an O vacancy with added 2 H near the interface of amorphous Al2O3 on amorphous InGa3Zn2O8, 0.3 Å into the amorphous InGa3Zn2O8 from interface 1 by TASK (remark: one site in one model; the glass itself may hold the carrier; the same calculation in HSE06 missed its lab check) -> Fermi level above the amorphous InGa3Zn2O8 VBM at which charge states +2 and 0 have equal formation energy 2.42 eV
H added to a Ga vacancy near the interface of amorphous HfO2 on amorphous InGa3Zn2O8, d_int = 3.0 Å (in a-InGa3Zn2O8, from interface #1) by HISS (remark: one site in one model; the passivant doesn't stay bonded at the defect; the defect moves or rebonds away from this site; includes a wider rearrangement of the stack; an unsure charge correction; the same calculation in HSE06 missed its lab check) -> Fermi level above the amorphous InGa3Zn2O8 VBM at which charge states +4 and +3 have equal formation energy 1.29 eV